Computed values

At the revPBE level, a (11-20)-oriented surface of TiV3Al2C2 (P3m1, no. 156) (5.8 Å thick layer) shows a density of states N(E) averaged over approximately EF ± 0.2 eV of 0.665 states/eV per atom.

At the DFT-PBE level, a (110)-oriented surface of FeCoB (Fmmm, no. 69) (5.3 Å thick layer) shows a density of states N(E) averaged over approximately EF ± 0.2 eV of 0.840 states/eV per atom, a spin polarization around the Fermi energy of -46.79 % and a maximum site-projected spin moment of 2.907 Bohr magnetons.

At the DFT-PBE level, a (010)-oriented surface of ordered NiGe0.5Si0.5 (Pmc2_1, no. 26) (17.2 Å thick layer) shows a density of states N(E) averaged over approximately EF ± 0.2 eV of 0.452 states/eV per atom.

At the PBE+D3(BJ) level, a (11-20)-oriented surface of Si2CGe (R3m, no. 160) (5.1 Å thick layer) shows a density of states N(E) averaged over approximately EF ± 0.2 eV of 0.293 states/eV per atom.

At the DFT-PBE level, a two-dimensional crystal of AgCdSb3 (I4mm, no. 107) (3L) shows a density of states N(E) averaged over approximately EF ± 0.2 eV of 0.466 states/eV per atom.

At the DFT-PBEsol level, Ta2ReRu (Fm-3m, no. 225) shows a density of states N(E) averaged over approximately EF ± 0.2 eV of 0.672 states/eV per atom and a mean carrier speed at the Fermi energy of 4.467 10⁵ m/s.

According to DFT (LDA), a (101)-oriented surface of theta-Al2Cu (7.5 Å thick layer) has a density of states N(E) averaged over approximately EF ± 0.2 eV of 0.363 states/eV per atom.

At the DFT (LDA) level, Y2C2IBr (Cm) shows a density of states N(E) averaged over approximately EF ± 0.2 eV of 0.287 states/eV per atom.

At the DFT (LDA) level, a two-dimensional crystal of GeIn2Te4 (R-3m, no. 166) (2L) shows a density of states N(E) averaged over approximately EF ± 0.2 eV of 0.270 states/eV per atom.

At the DFT-r2SCAN level, a (110)-oriented surface of CoNiIn2 (P4/mmm, no. 123) (6.6 Å thick layer) shows a density of states N(E) averaged over approximately EF ± 0.2 eV of 0.807 states/eV per atom, a spin polarization around the Fermi energy of -29.11 % and a maximum site-projected spin moment of 1.413 Bohr magnetons.

According to BLYP, a (100)-oriented surface of rutile-type tungsten(IV) oxide (12.4 Å thick layer) has a density of states N(E) averaged over approximately EF ± 0.2 eV of 0.337 states/eV per atom.

At the DFT-PBEsol level, a (110)-oriented surface of CoNiCu (I4mm, no. 107) (5.3 Å thick layer) shows a density of states N(E) averaged over approximately EF ± 0.2 eV of 1.291 states/eV per atom, a spin polarization around the Fermi energy of -74.50 % and a maximum site-projected spin moment of 1.901 Bohr magnetons.

According to RPBE, a (110)-oriented surface of Hf2PtCu (P4/mmm, no. 123) (9.4 Å thick layer) has a density of states N(E) averaged over approximately EF ± 0.2 eV of 0.957 states/eV per atom.

At the DFT-PBEsol level, the (010) surface of NbWGe2Si2 (Amm2) (4.7 Å film) shows a density of states N(E) averaged over approximately EF ± 0.2 eV of 0.956 states/eV per atom.

According to DFT-PBE, a (001)-oriented surface of NbPS (Immm, no. 71) (6.0 Å thick layer) has a density of states N(E) averaged over approximately EF ± 0.2 eV of 0.482 states/eV per atom.

At the DFT-PBE level, the (110) surface of rock-salt InN (Fm-3m) (21.4 Å film) shows a density of states N(E) averaged over approximately EF ± 0.2 eV of 0.091 states/eV per atom.

According to RPBE, a (0001)-oriented surface of FeRu3 (P6_3/mmc, no. 194) (8.3 Å thick layer) (remark: doubtful) has a density of states N(E) averaged over approximately EF ± 0.2 eV of 1.338 states/eV per atom.

At the revPBE level, a (10-10)-oriented surface of MoGe (P6/mmm, no. 191) (6.2 Å thick layer) shows a density of states N(E) averaged over approximately EF ± 0.2 eV of 0.760 states/eV per atom.

At the DFT-PBEsol level, a (001)-cut slab of PbBi (around 13 angstroms thick, outermost lead swapped out for cadmium) (remark: doubtful) shows a density of states N(E) averaged over approximately EF ± 0.2 eV of 0.651 states/eV per atom.

At the DFT-PBEsol level, a (010)-oriented surface of Sb2Te3 (antimony tritelluride) (Immm, no. 71) (9.4 Å thick layer) (remark: doubtful) shows a density of states N(E) averaged over approximately EF ± 0.2 eV of 0.424 states/eV per atom.

At the DFT-PBEsol level, the (0001) surface of 4H-Au (P63/mmc) (7.2 Å film) (remark: doubtful) shows a density of states N(E) averaged over approximately EF ± 0.2 eV of 0.315 states/eV per atom.

According to RPBE, a (11-20)-oriented surface of ordered NiSe0.5S0.5 (P-6m2, no. 187) (3.6 Å thick layer) has a density of states N(E) averaged over approximately EF ± 0.2 eV of 1.032 states/eV per atom.

At the DFT-PBE level, ordered Ga0.5Al0.5Sb (Cm, no. 8) shows a density of states N(E) averaged over approximately EF ± 0.2 eV of 0.418 states/eV per atom.

At the DFT-PBEsol level, a (11-20)-oriented surface of ZrV2CN2 (P3m1, no. 156) (6.1 Å thick layer) shows a density of states N(E) averaged over approximately EF ± 0.2 eV of 0.512 states/eV per atom.

At the LDA (VWN) level, a two-dimensional crystal of ZrTe2 (zirconium(IV) telluride) (P-3m1, no. 164) (1L nanosheet) shows a density of states N(E) averaged over approximately EF ± 0.2 eV of 0.346 states/eV per atom.

According to DFT-PBEsol, Hf2ZrCN2 (I4/mmm) has a density of states N(E) averaged over approximately EF ± 0.2 eV of 0.253 states/eV per atom.

According to PBE+D3(BJ), a two-dimensional crystal of NiCrO4 (nickel(II) chromate) (C2/m, no. 12) (1L nanosheet) has a density of states N(E) averaged over approximately EF ± 0.2 eV of 0.443 states/eV per atom, a spin polarization around the Fermi energy of 93.98 % and a maximum site-projected spin moment of 1.866 Bohr magnetons.

At the PBE+D3(BJ) level, a two-dimensional crystal of PdTa2Se5 (Cmcm, no. 63) (2L) shows a density of states N(E) averaged over approximately EF ± 0.2 eV of 0.184 states/eV per atom.

At the DFT-PBE level, a (010)-oriented surface of NbVP2 (Imm2, no. 44) (9.9 Å thick layer) shows a density of states N(E) averaged over approximately EF ± 0.2 eV of 0.699 states/eV per atom.

At the DFT-PBEsol level, the (010) surface of β-FeB (Pnma) (7.4 Å film) shows a density of states N(E) averaged over approximately EF ± 0.2 eV of 0.906 states/eV per atom, a spin polarization around the Fermi energy of -60.07 % and a maximum site-projected spin moment of 1.640 Bohr magnetons.

At the DFT-PBE level, a (010)-oriented surface of Nb2SnS (Imm2, no. 44) (7.1 Å thick layer) shows a density of states N(E) averaged over approximately EF ± 0.2 eV of 0.938 states/eV per atom.

According to DFT-PBEsol, the (10-10) surface of In2BiTe3 (P-3m1) (15.3 Å film) (remark: doubtful) has a density of states N(E) averaged over approximately EF ± 0.2 eV of 0.325 states/eV per atom.